First-principles data

Within transition-state theory on rev-vdW-DF2//r²SCAN+rVV10, MoO2Cl2 adsorbed on a full inhibitor layer of butanethiol (bound by BuSH + F* → C4H9S* + HF; 4.2 per nm²) on amorphous HfO2 with 6.7 × 10¹⁴ F atoms/cm² (surface cell area 1.19 nm²) (remark: not checked against measurements; one patch of a glass that a learned potential made; the slab has a lower form; with estimated vibrations) is found to have an activation energy for molecular desorption from the Arrhenius equation at 400 °C of 0.76 eV, a log10(k_des/s⁻¹) for molecular desorption at 250 °C of 10.6 and a log10(k_des/s⁻¹) for molecular desorption at 400 °C of 12.3.